First-principles data

Within DFT-PBEsol, orthorhombic Sr₂CuPdAl₆ (#38) is found to have a heat of formation of -0.41 eV per atom. Within RPA@r²SCAN, hexagonal HfS (#194) (remark: doubtful: it includes the strain energy of another functional's geometry) is found to have a heat of formation of -1.57 eV per atom.